Simulation summary

PET-MAD-S 1.6+D3(BJ) (machine-learned potential) gives BiSb₃P₄S₄ (P1) a heat of formation of -0.10 eV atom⁻¹.